Calculated properties

TlSbF₆ (C2/m), biaxial ε∥ = +0.5%, (001) plane by GGA-PBEsol → lowest optical phonon at the zone centre (negative if imaginary) 22.30 cm⁻¹, mean electronic relative permittivity 2.255, long-wavelength refractive index (mean over directions) 1.502